DFT results

compound  space group  functional  static ε_r
KBiW2O8  C2/c, No. 15  r2SCAN  31.6
kanonaite (MnAlSiO5)  -  r2SCAN+U and HSE06  7.1